Computed values

PtSe2, sheet, +2.4% biaxial strain in its plane
functional: DFT-r2SCAN
IP: 5.98 eV